DFT results

Calculations on face-centered cubic Al(111) with one adsorbed F atom in each surface cell (slab cell with in-plane area A = 111 Å^2) with PBEsol + Boltzmann transport (remark: the same calculation in r2SCAN missed its lab check) yield a diffuseness 1 - p of electron scattering (share of drift momentum lost, 0 if specular) of 0.502, an added resistivity times thickness per surface of a thick film of 4.48 μΩ cm nm, a diffuse-scattering cross-section per defect of 1.3 Å² and a rise in resistivity times thickness over the clean surface's, scaled to one defect per nm² of 0.12 μΩ cm nm.
Calculations on hcp Ru(10-11) under a thin melt-quenched TiN layer (layer of 44 atoms per nm², mean of 2 samples, cut with its top layer 0.34 Å above the next, 105 Å² surface cell) with LAK + Boltzmann transport (remark: the same calculation in r2SCAN missed its lab check; a learned potential made the layer; so thin a layer can crystallize, which makes the result depend on the cell) yield a diffuseness 1 - p of electron scattering (share of drift momentum lost, 0 if specular) of 0.859, an added resistivity times thickness per surface of a thick film (averaged over current directions) of 7.73 μΩ cm nm, an added resistivity times thickness per surface of a thick film (current along [1-210]) of 7.62 μΩ cm nm and an added resistivity times thickness per surface of a thick film (current along [10-1-2]) of 7.83 μΩ cm nm.
Calculations on fcc Ir(100) roughened by a half-monolayer strip of its own atoms between two straight steps (terraces ~13.6 Å wide, 74 Å² lateral cell) with PBEsol+SOC + Boltzmann transport (remark: the same calculation in r2SCAN missed its lab check) yield a diffuseness 1 - p of electron scattering (share of drift momentum lost, 0 if specular) of 0.554, an added resistivity times thickness per surface of a thick film (averaged over current directions) of 4.26 μΩ cm nm, an added resistivity times thickness per surface of a thick film (current along [011], parallel to the steps) of 3.36 μΩ cm nm and an added resistivity times thickness per surface of a thick film (current along [01-1], across the steps) of 5.17 μΩ cm nm.
With LAK + Boltzmann transport, we obtain for fcc Rh(111) dosed at random with N to 8.0 atoms/nm² and then annealed (mean value from 2 model surfaces, 100 Å² per periodic surface cell) (remark: the same calculation in r2SCAN missed its lab check) a diffuseness 1 - p of electron scattering (share of drift momentum lost, 0 if specular) of 0.806 and an added resistivity times thickness per surface of a thick film of 4.17 μΩ cm nm.
Calculations on thin melt-quenched TiN liner on CsCl-type RhAl(110) (44 atoms/nm² layer, averaged over 2 samples, 100 Å² surface cell) with LAK + Boltzmann transport (remark: the same calculation in r2SCAN missed its lab check on pure metals; a learned potential made the layer; so thin a layer can crystallize, which makes the result depend on the cell; a wider cell would probably scatter more) yield a diffuseness 1 - p of electron scattering (share of drift momentum lost, 0 if specular) of 0.500, an added resistivity times thickness per surface of a thick film (averaged over current directions) of 14.65 μΩ cm nm, an added resistivity times thickness per surface of a thick film (current along [001]) of 16.42 μΩ cm nm and an added resistivity times thickness per surface of a thick film (current along [1-10]) of 13.12 μΩ cm nm.
With LAK + Boltzmann transport, we obtain for a (010) face of NiSi in the MnP structure carrying 0.5 monolayer of its constituent atoms distributed randomly over lattice sites (mean value from 2 model surfaces, 114 Å² per periodic surface cell) (remark: the same calculation in r2SCAN missed its lab check on pure metals) a diffuseness 1 - p of electron scattering (share of drift momentum lost, 0 if specular) of 0.854, an added resistivity times thickness per surface of a thick film (averaged over current directions) of 18.57 μΩ cm nm, an added resistivity times thickness per surface of a thick film (current along [100]) of 14.92 μΩ cm nm and an added resistivity times thickness per surface of a thick film (current along [001]) of 22.23 μΩ cm nm.
With r2SCAN + Boltzmann transport, we obtain for hcp Ru(10-10) with one surface Ru vacancy per cell (cut leaving the top layer 0.78 Å over the layer below, lateral cell area 92 Å²) (remark: this method missed its lab check) a diffuseness 1 - p of electron scattering (share of drift momentum lost, 0 if specular) of 0.690, an added resistivity times thickness per surface of a thick film (averaged over current directions) of 4.66 μΩ cm nm, an added resistivity times thickness per surface of a thick film (current along [1-210]) of 6.06 μΩ cm nm, an added resistivity times thickness per surface of a thick film (current along [0001]) of 3.26 μΩ cm nm, a diffuse-scattering cross-section per defect of 21.7 Å² and a rise in resistivity times thickness over the clean surface's, scaled to one defect per nm² of 1.47 μΩ cm nm.
Calculations on flat, uncovered (101) face of Pt₂Si in the I4/mmm structure, ending in a layer of Pt atoms (as-cut spacing of 0.82 Å from the top layer to the (Si) layer below, primitive surface cell) with PBEsol+SOC + Boltzmann transport (remark: the same calculation in r2SCAN missed its lab check on pure metals) yield a diffuseness 1 - p of electron scattering (share of drift momentum lost, 0 if specular) of 0.738, an added resistivity times thickness per surface of a thick film (averaged over current directions) of 20.13 μΩ cm nm, an added resistivity times thickness per surface of a thick film (current along [010]) of 17.94 μΩ cm nm, an added resistivity times thickness per surface of a thick film (current along [10-1]) of 22.38 μΩ cm nm, a diffuseness 1 - p of electron scattering (share of drift momentum lost, 0 if specular) (before relaxation) of 0.718 and an added resistivity times thickness per surface of a thick film (if it were fully diffuse) of 27.26 μΩ cm nm.
Calculations on thin SiC layer, melted and quenched, on top of an fcc-Ir(111) surface (45 atoms/nm² layer, averaged over 2 samples, 102 Å² surface cell) with PBEsol + Boltzmann transport (remark: the same calculation in r2SCAN missed its lab check; a learned potential made the layer) yield a diffuseness 1 - p of electron scattering (share of drift momentum lost, 0 if specular) of 0.759 and an added resistivity times thickness per surface of a thick film of 4.46 μΩ cm nm.
Calculations on flat, uncovered (20-1) face of CuAl in the C2/m structure, ending in a layer of Al atoms (cut with its top layer 0.51 Å above the next (Al) layer, termination variant 1, primitive surface cell, cell with β = 125°) with LAK + Boltzmann transport (remark: the same calculation in r2SCAN missed its lab check on pure metals) yield a diffuseness 1 - p of electron scattering (share of drift momentum lost, 0 if specular) of 0.676, an added resistivity times thickness per surface of a thick film (averaged over current directions) of 16.34 μΩ cm nm, an added resistivity times thickness per surface of a thick film (current along [010]) of 8.07 μΩ cm nm, an added resistivity times thickness per surface of a thick film (current along [102]) of 24.62 μΩ cm nm, a diffuseness 1 - p of electron scattering (share of drift momentum lost, 0 if specular) (before relaxation) of 0.672 and an added resistivity times thickness per surface of a thick film (if it were fully diffuse) of 24.17 μΩ cm nm.
Calculations on bcc-W(110) + 1 Ti adatom/cell (slab cell with in-plane area A = 114 Å^2) with PBEsol + Boltzmann transport (remark: the same calculation in r2SCAN missed its lab check; a lower electronic state was found but not used) yield a diffuseness 1 - p of electron scattering (share of drift momentum lost, 0 if specular) of 0.403, an added resistivity times thickness per surface of a thick film (averaged over current directions) of 5.41 μΩ cm nm, an added resistivity times thickness per surface of a thick film (current along [001]) of 6.39 μΩ cm nm, an added resistivity times thickness per surface of a thick film (current along [1-10]) of 4.42 μΩ cm nm, a diffuse-scattering cross-section per defect of 39.0 Å² and a rise in resistivity times thickness over the clean surface's, scaled to one defect per nm² of 5.23 μΩ cm nm.
Calculations on Al-terminated CsCl-type NiAl(100) with 7.6 C atoms per nm², deposited at random and annealed (mean value from 2 model surfaces, 131 Å² per periodic surface cell) with PBEsol + Boltzmann transport (remark: the same calculation in r2SCAN missed its lab check on pure metals) yield a diffuseness 1 - p of electron scattering (share of drift momentum lost, 0 if specular) of 0.829 and an added resistivity times thickness per surface of a thick film of 9.50 μΩ cm nm.
Calculations on ideal flat Si-terminated PtSi(100) surface in the MnP-type phase, free of adsorbates (as-cut spacing of 0.96 Å from the top layer to the (Pt) layer below, primitive surface cell) with PBEsol+SOC + Boltzmann transport (remark: the same calculation in r2SCAN missed its lab check on pure metals) yield a diffuseness 1 - p of electron scattering (share of drift momentum lost, 0 if specular) of 0.181, an added resistivity times thickness per surface of a thick film (averaged over current directions) of 5.60 μΩ cm nm, an added resistivity times thickness per surface of a thick film (current along [010]) of 9.39 μΩ cm nm, an added resistivity times thickness per surface of a thick film (current along [001]) of 1.87 μΩ cm nm, a diffuseness 1 - p of electron scattering (share of drift momentum lost, 0 if specular) (before relaxation) of 0.250 and an added resistivity times thickness per surface of a thick film (if it were fully diffuse) of 30.91 μΩ cm nm.
Calculations on Al-terminated I4/mmm Al4Ca(001) with a flat, clean surface (cut with its top layer 1.53 Å above the next (Al) layer, termination variant 1, primitive surface cell) with LAK + Boltzmann transport (remark: the same calculation in r2SCAN missed its lab check on pure metals) yield a diffuseness 1 - p of electron scattering (share of drift momentum lost, 0 if specular) of 0.212, an added resistivity times thickness per surface of a thick film of 4.55 μΩ cm nm, a diffuseness 1 - p of electron scattering (share of drift momentum lost, 0 if specular) (before relaxation) of 0.214 and an added resistivity times thickness per surface of a thick film (if it were fully diffuse) of 21.44 μΩ cm nm.
Calculations on L12 Al3Li(111) with 16.2 O atoms per nm², deposited at random and annealed (mean of 2 samples, 111 Å² surface cell) with PBEsol + Boltzmann transport (remark: the same calculation in r2SCAN missed its lab check on pure metals) yield a diffuseness 1 - p of electron scattering (share of drift momentum lost, 0 if specular) of 0.911 and an added resistivity times thickness per surface of a thick film of 12.89 μΩ cm nm.
With PBEsol + Boltzmann transport, we obtain for O adatom on CsCl-type RuAl(110), one per surface cell (slab cell with in-plane area A = 101 Å^2) (remark: the same calculation in r2SCAN missed its lab check on pure metals) a diffuseness 1 - p of electron scattering (share of drift momentum lost, 0 if specular) of 0.602, an added resistivity times thickness per surface of a thick film (averaged over current directions) of 6.54 μΩ cm nm, an added resistivity times thickness per surface of a thick film (current along [001]) of 2.43 μΩ cm nm, an added resistivity times thickness per surface of a thick film (current along [1-10]) of 10.67 μΩ cm nm, a diffuse-scattering cross-section per defect of 18.4 Å² and a rise in resistivity times thickness over the clean surface's, scaled to one defect per nm² of 2.00 μΩ cm nm.
With LAK + Boltzmann transport, we obtain for Cu3Au-type Al₃Lu(111) with one adsorbed hydrogen atom per surface cell (slab cell with in-plane area A = 120 Å^2) (remark: the same calculation in r2SCAN missed its lab check on pure metals) a diffuseness 1 - p of electron scattering (share of drift momentum lost, 0 if specular) of 0.627, an added resistivity times thickness per surface of a thick film of 13.87 μΩ cm nm, a diffuse-scattering cross-section per defect of -1.9 Å² and a rise in resistivity times thickness over the clean surface's, scaled to one defect per nm² of -0.42 μΩ cm nm.
Calculations on Si-terminated B20 RhSi(110) with a flat, clean surface (termination whose top layer sits 0.61 Å above the next (Rh/Si) layer, primitive surface unit cell) with PBEsol + Boltzmann transport (remark: the same calculation in r2SCAN missed its lab check on pure metals; leaves out conduction by topological surface states) yield a diffuseness 1 - p of electron scattering (share of drift momentum lost, 0 if specular) of 0.147, an added resistivity times thickness per surface of a thick film (averaged over current directions) of 20.70 μΩ cm nm, an added resistivity times thickness per surface of a thick film (current along [001]) of 19.76 μΩ cm nm, an added resistivity times thickness per surface of a thick film (current along [1-10]) of 21.64 μΩ cm nm, a diffuseness 1 - p of electron scattering (share of drift momentum lost, 0 if specular) (before relaxation) of 0.140 and an added resistivity times thickness per surface of a thick film (if it were fully diffuse) of 140.84 μΩ cm nm.
With PBEsol+SOC + Boltzmann transport, we obtain for P21/m AuAl(010) under a thin melt-quenched TiN layer (layer of 44 atoms per nm², mean of 2 samples, 160 Å² surface cell, cell with β = 92°) (remark: the same calculation in r2SCAN missed its lab check on pure metals; a learned potential made the layer; so thin a layer can crystallize, which makes the result depend on the cell; a wider cell would probably scatter more) a diffuseness 1 - p of electron scattering (share of drift momentum lost, 0 if specular) of 0.665, an added resistivity times thickness per surface of a thick film (averaged over current directions) of 13.93 μΩ cm nm, an added resistivity times thickness per surface of a thick film (current along [100]) of 17.45 μΩ cm nm and an added resistivity times thickness per surface of a thick film (current perpendicular to [100]) of 10.41 μΩ cm nm.
Calculations on bcc Mo(110) under a thin melt-quenched Si3N4 layer (layer of 50 atoms per nm², mean of 2 samples, 112 Å² surface cell) with r2SCAN + Boltzmann transport (remark: this method missed its lab check; a learned potential made the layer) yield a diffuseness 1 - p of electron scattering (share of drift momentum lost, 0 if specular) of 0.733, an added resistivity times thickness per surface of a thick film (averaged over current directions) of 7.72 μΩ cm nm, an added resistivity times thickness per surface of a thick film (current along [001]) of 9.19 μΩ cm nm and an added resistivity times thickness per surface of a thick film (current along [1-10]) of 6.26 μΩ cm nm.
With r2SCAN + Boltzmann transport, we obtain for D019 Al3Y(0001) with 8.0 O atoms per nm², deposited at random and annealed (mean value from 2 model surfaces, 137 Å² per periodic surface cell) (remark: this method missed its lab check on pure metals) a diffuseness 1 - p of electron scattering (share of drift momentum lost, 0 if specular) of 0.706 and an added resistivity times thickness per surface of a thick film of 42.34 μΩ cm nm.
Calculations on AuAl₂(110) (CaF2 structure) with 1 O_ads per cell (slab cell with in-plane area A = 153 Å^2) with PBEsol+SOC + Boltzmann transport (remark: the same calculation in r2SCAN missed its lab check on pure metals; the bare face reconstructs in this cell) yield a diffuseness 1 - p of electron scattering (share of drift momentum lost, 0 if specular) of 0.455, an added resistivity times thickness per surface of a thick film (averaged over current directions) of 9.08 μΩ cm nm, an added resistivity times thickness per surface of a thick film (current along [1-10]) of 8.79 μΩ cm nm, an added resistivity times thickness per surface of a thick film (current along [001]) of 9.41 μΩ cm nm, a diffuse-scattering cross-section per defect of 28.2 Å² and a rise in resistivity times thickness over the clean surface's, scaled to one defect per nm² of 5.63 μΩ cm nm.
Calculations on Al-terminated L12 Al3Sc(100) with one adsorbed O atom per cell (slab cell with in-plane area A = 134 Å^2) with PBEsol + Boltzmann transport (remark: the same calculation in r2SCAN missed its lab check on pure metals) yield a diffuseness 1 - p of electron scattering (share of drift momentum lost, 0 if specular) of 0.291, an added resistivity times thickness per surface of a thick film of 7.75 μΩ cm nm, a diffuse-scattering cross-section per defect of 36.4 Å² and a rise in resistivity times thickness over the clean surface's, scaled to one defect per nm² of 9.69 μΩ cm nm.
With PBEsol + Boltzmann transport, we obtain for C11b MoSi2(100) with a flat, clean surface (primitive surface cell) (remark: the same calculation in r2SCAN missed its lab check on pure metals) a diffuseness 1 - p of electron scattering (share of drift momentum lost, 0 if specular) of 0.036, an added resistivity times thickness per surface of a thick film (averaged over current directions) of 2.66 μΩ cm nm, an added resistivity times thickness per surface of a thick film (current along [010]) of 1.64 μΩ cm nm, an added resistivity times thickness per surface of a thick film (current along [001]) of 3.70 μΩ cm nm, a diffuseness 1 - p of electron scattering (share of drift momentum lost, 0 if specular) (before relaxation) of 0.052 and an added resistivity times thickness per surface of a thick film (if it were fully diffuse) of 74.05 μΩ cm nm.